Lu2O3(110) on PbS(110) by r2SCAN+rVV10 -> work of separation 0.82 J/m², shortest distance across 2.26 Å, interface dipole -1.02 eV
cubic HfO2(110) on cubic CdSe(110) by r2SCAN+rVV10 -> work of separation 0.76 J/m², shortest distance across 2.25 Å, interface dipole -1.65 eV
N-terminated ε-Fe2N-type Ta2N(11−21) with a Ta(110) overlayer by r2SCAN+rVV10 -> work of separation 4.23 J/m², work of adhesion (at most twice the metal's surface energy) 4.23 J/m², contact angle 61 degrees, spacing 1.29 Å
B-terminated aluminium diboride-type ScB2(11−21) with a Cu3Au(111) overlayer by r2SCAN+rVV10 -> work of separation 3.35 J/m², work of adhesion (at most twice the metal's surface energy) 3.26 J/m², contact angle 0 degrees, spacing 1.35 Å
Co2MnAl(111) on SrGa2Te4(010) by r2SCAN+rVV10 (remark: this method failed a lab check: work of separation) -> work of separation 1.11 J/m²
LiCoO2(0001) on Mg2Sn(111) by r2SCAN+rVV10 -> work of separation 1.12 J/m², shortest distance across 2.03 Å, interface dipole -3.25 eV
P21/c Ag2SiS3(001) on Pnnm OsSb2(101) by r2SCAN+rVV10 -> work of separation 0.79 J/m², shortest distance across 2.70 Å, interface dipole 0.05 eV
CsH(100) on SrZrN2(10-14) by r2SCAN+rVV10 -> work of separation 0.40 J/m², shortest distance across 2.39 Å, interface dipole -1.58 eV
ZrB2(10-11) on SrS2(001) by r2SCAN+rVV10 (remark: this method failed a lab check: work of separation) -> work of separation 2.72 J/m²
LaRu2(110) on ScAuSn(110) by r2SCAN+rVV10 (remark: this method failed a lab check: work of separation) -> work of separation 2.86 J/m²
VPS4 in bilayer form by r2SCAN+rVV10 (remark: this method failed a lab check: work of separation) -> work of separation 0.25 J/m²
AlGaAs2(100) [zincblende (110)] on RbLuS2(10-14) by r2SCAN+rVV10 -> work of separation 0.70 J/m², shortest distance across 2.30 Å, interface dipole 1.56 eV
NdSe(100) on Na2O(110) by r2SCAN+rVV10 (remark: this method failed a lab check: work of separation) -> work of separation 1.02 J/m²
BeTe(110) on trigonal Si3N4(10-10) by r2SCAN+rVV10 -> work of separation 1.73 J/m², shortest distance across 1.59 Å, interface dipole 1.90 eV
TiAl(101) on Ni(111) by r2SCAN+rVV10 -> work of separation 4.74 J/m², shortest distance across 2.27 Å, contact potential -0.54 eV
monoclinic HfO2(10-1) on ZnO(10-10) by r2SCAN+rVV10 -> work of separation 1.83 J/m², shortest distance across 1.98 Å, interface dipole 0.41 eV